{"formula": "a-HfO2 slab with 6.7 surface OH per nm²", "case": "reaction SiMe2(nBu)(NMe2) → SiMe2(nBu)* + NMe2* (SiMe2(nBu)(NMe2) = butyl(dimethylamino)dimethylsilane), 1.19 nm² supercell", "xc": "r2SCAN+rVV10", "remark": "this method missed its lab check on barriers; a lower path may exist; one patch of a glass that a learned potential made", "apparent activation energy relative to the separated reactants [eV]": 0.29}
{"formula": "amorphous SiO2 with 4.1 OH per nm²", "case": "reaction [C6H4N3]* + Ru(tmm)(CO)3 → [C6H4N3]Ru(tmm)(CO)2* + CO (Ru(tmm)(CO)3 = tricarbonyl(trimethylenemethane)ruthenium) at a full inhibitor layer of benzotriazole (bound by benzotriazole + OH* → C6H4N3* + H2O; 2.1 per nm²), less one molecule per cell,, 1.45 nm² cell", "xc": "HSE06-D3(BJ)//r2SCAN+rVV10", "remark": "not checked against measurements; a lower path may exist; an unconfirmed saddle; one patch of a glass that a learned potential made; the reference layer relaxed to a lower form; the slab has a lower form", "apparent activation energy relative to the separated reactants [eV]": 1.37, "surface reaction barrier starting from the adsorbed state [eV]": 2.15}
{"formula": "clean Mo(110) surface", "case": "reaction [C4H9O3P]H* + MoCl5 → [C4H9O3P]MoCl4* + HCl at a full inhibitor layer of butylphosphonic acid (bound by BuPO3H2 → PC4H10O3* + ½ H2; 5.9 per nm²), 1.54 nm² supercell", "xc": "optB88-vdW//r2SCAN+rVV10", "remark": "not checked against measurements; from a constrained structure, not a true saddle", "apparent activation energy relative to the separated reactants [eV]": 3.50}
{"formula": "clean W(110) surface", "case": "reaction MoCp2H2 → MoH(C5H5)2* + H* (MoCp2H2 = bis(cyclopentadienyl)dihydridomolybdenum) at a full inhibitor layer of aniline (bound by aniline → C6H6N* + ½ H2; 2.0 per nm²), less one molecule per cell,, 1.48 nm² supercell", "xc": "r2SCAN+rVV10", "remark": "not checked against measurements; an unconfirmed saddle", "apparent activation energy relative to the separated reactants [eV]": -4.64, "surface reaction barrier starting from the adsorbed state [eV]": 0.08, "TS energy on the inhibited surface relative to that on the uninhibited surface, each at its best site [eV]": 0.42}
{"formula": "amorphous Si3N4 with 4.3 NH2 and 4.3 NH per nm²", "case": "reaction [C7H5O2]* + Ru(EtCp)2 → EtCp* + [C7H5O2]Ru(EtCp) (Ru(EtCp)2 = bis(ethylcyclopentadienyl)ruthenium) at a full inhibitor layer of benzoic acid (bound by PhCOOH + NH2* → C7H5O2* + NH3; 4.3 per nm²), 1.16 nm² cell", "xc": "r2SCAN+rVV10", "remark": "not checked against measurements; from a constrained structure, not a true saddle; its edge-sharing tetrahedra may be unusually reactive; one patch of a glass that a learned potential made; the slab has a lower form", "apparent activation energy relative to the separated reactants [eV]": 10.09, "surface reaction barrier starting from the adsorbed state [eV]": 10.79}
{"formula": "clean Cu(111) surface", "case": "reaction HfCp(NMe2)3 → C11H22HfN3* + H* (by C-H scission; HfCp(NMe2)3 = (cyclopentadienyl)tris(dimethylamido)hafnium) at a full inhibitor layer of methanesulfonic acid (bound by MeSO3H → CH3SO3* + ½ H2; 5.4 per nm²), 1.48 nm² supercell", "xc": "optB88-vdW//r2SCAN+rVV10", "remark": "not checked against measurements; a spectator ligand has slipped on or left its metal; an unconfirmed saddle; the inhibitors move aside, over an unknown barrier; the reference layer relaxed to a lower form", "apparent activation energy relative to the separated reactants [eV]": 0.93, "surface reaction barrier starting from the adsorbed state [eV]": 1.87, "TS energy on the inhibited surface relative to that on the uninhibited surface, each at its best site [eV]": 1.47}
{"formula": "amorphous SiO_x network with stoichiometry x = 1.5 (represented by Si44O66)", "case": "reaction Si-O + H2O → Si-OH + H-O of one molecule with one Si-O bond, attack at the Si of one SiO4 unit, 1.6 Å bond taken as typical, leaving O shared by 2 Si with a bridging angle of 156°", "xc": "r2SCAN+rVV10", "remark": "barely checked against measurements; the glass is a bond-switching model; probably about 0.2 eV too low, to judge by coupled cluster on molecules; the attacked bond doesn't fully break; a higher saddle may lie on the way", "ΔE‡ (relative to the separated gas molecule and glass) [eV]": 1.28, "activation energy relative to the molecule's lowest-energy state next to the bond [eV]": 1.29}
{"formula": "clean Ru(0001) surface", "case": "reaction HfCl4 → HfCl4* (between the inhibitors) at a full inhibitor layer of pivalic acid (bound by tBuCOOH → C5H9O2* + ½ H2; 3.8 per nm²), less one molecule per cell,, 1.57 nm² supercell", "xc": "r2SCAN+rVV10", "remark": "not checked against measurements; the inhibitors move aside, over an unknown barrier; the top may be a constrained point on the way into the layer", "apparent activation energy relative to the separated reactants [eV]": -0.06, "surface reaction barrier starting from the adsorbed state [eV]": 0.49}
{"formula": "clean TiN(100)", "case": "reaction [C5H7O2]* + Ru(EtCp)2 → EtCp* + [C5H7O2]Ru(EtCp)* (Ru(EtCp)2 = bis(ethylcyclopentadienyl)ruthenium) at a full inhibitor layer of acetylacetone (enol) (bound by Hacac → C5H7O2* + ½ H2; 3.4 per nm²), less one molecule per cell,, 1.78 nm² supercell", "xc": "optB88-vdW//r2SCAN+rVV10", "remark": "not checked against measurements; a structure isn't fully relaxed; from a constrained structure, not a true saddle", "apparent activation energy relative to the separated reactants [eV]": 3.95}
{"formula": "a-Ta2O5 slab with 4.7 surface OH per nm²", "case": "reaction O-[C4H12NSi]* + HfCl4 → O-HfCl3* + [C4H12NSi]Cl at a full inhibitor layer of bis(dimethylamino)dimethylsilane (bound by SiMe2(NMe2)2 + H* → SiC4H12N* + C2H7N; 3.1 per nm²), 1.27 nm² supercell", "xc": "rev-vdW-DF2//r2SCAN+rVV10", "remark": "not checked against measurements; one patch of a glass that a learned potential made; the slab has a lower form", "apparent activation energy relative to the separated reactants [eV]": 1.51, "surface reaction barrier starting from the adsorbed state [eV]": 1.91, "reaction energy to the adsorbed products, relative to the separated reactants [eV]": 0.24, "ΔE, separated reactants → separated products [eV]": 0.02}
{"formula": "non-crystalline Si4O5N2", "case": "reaction Si-N + H2O → Si-OH + H-N of one molecule with one Si-N bond, avg. over 3 typical bond sites", "xc": "rev-vdW-DF2 on r2SCAN+rVV10 geometries", "remark": "barely checked against measurements; a learned potential made the glass; probably about 0.2 eV too low, to judge by coupled cluster on molecules; at some sites the attacked bond doesn't fully break; at some sites a higher saddle may lie on the way", "ΔE‡ (relative to the separated gas molecule and glass) [eV]": 1.41}
{"formula": "a-Al2O3 slab with 7.2 surface OH per nm²", "case": "reaction O-H* + SiH3Me → O-SiH2Me* + H2 (SiH3Me = methylsilane), 1.11 nm² supercell", "xc": "HSE06-D3(BJ)//r2SCAN+rVV10", "remark": "r2SCAN+rVV10 missed its lab check on barriers; a higher saddle may lie on the way; one patch of a glass that a learned potential made; other bonds change too; the slab has a lower form", "apparent activation energy relative to the separated reactants [eV]": 0.15}
{"formula": "borosilicate glass with four B to 15 Si (modelled as Si30B8O72)", "case": "reaction Si-O + HF → Si-F + H-O of one molecule with one Si-O bond, at one 1.63 Å bond picked for a low transition state, with the attacked Si bonded to 4 O, and the leaving O to 2 Si at an angle of 133° to the bond", "xc": "r2SCAN+rVV10", "remark": "barely checked against measurements; the glass is a bond-switching model; probably about 0.2 eV too low, to judge by coupled cluster on molecules", "ΔE‡ (relative to the separated gas molecule and glass) [eV]": 0.54, "activation energy relative to the molecule's lowest-energy state next to the bond [eV]": 1.10}
{"formula": "a-TiO2 slab with 4.1 surface OH per nm²", "case": "reaction [C4H9S]* + Ru(tmm)(CO)3 → [C4H9S]Ru(tmm)(CO)2* + CO (Ru(tmm)(CO)3 = tricarbonyl(trimethylenemethane)ruthenium) at a full inhibitor layer of butanethiol (bound by BuSH + OH* → C4H9S* + H2O; 2.7 per nm²), 1.46 nm² supercell", "xc": "rev-vdW-DF2//r2SCAN+rVV10", "remark": "not checked against measurements; from a constrained structure, not a true saddle; one patch of a glass that a learned potential made", "apparent activation energy relative to the separated reactants [eV]": 0.79, "surface reaction barrier starting from the adsorbed state [eV]": 1.45}
{"formula": "amorphous HfSiO4", "case": "reaction Si-O + H2O → Si-OH + H-O of one molecule with one Si-O bond, at one 1.61 Å bond picked as typical, with the attacked Si bonded to 4 O, and the leaving O to 1 Si and 2 Hf at angles of 96° and 159° to the bond", "xc": "r2SCAN+rVV10", "remark": "barely checked against measurements; a learned potential made the glass; other bonds change too; probably about 0.2 eV too low, to judge by coupled cluster on molecules; the search is unsure in glasses with a metal; the attacked bond doesn't fully break", "ΔE‡ (relative to the separated gas molecule and glass) [eV]": 1.14}
{"formula": "clean Pt(111) surface", "case": "reaction Ru(tmm)(CO)3 → Ru(tmm)(CO)2* + CO* (Ru(tmm)(CO)3 = tricarbonyl(trimethylenemethane)ruthenium) at a full inhibitor layer of (dimethylamino)trimethylsilane (bound by SiMe3(NMe2) → SiC5H14N* + ½ H2; 1.8 per nm²), 1.67 nm² supercell", "xc": "optB88-vdW//r2SCAN+rVV10", "remark": "not checked against measurements; the inhibitors move aside, over an unknown barrier; the top may be a constrained point on the way into the layer", "apparent activation energy relative to the separated reactants [eV]": 0.44, "TS energy on the inhibited surface relative to that on the uninhibited surface, each at its best site [eV]": 3.47}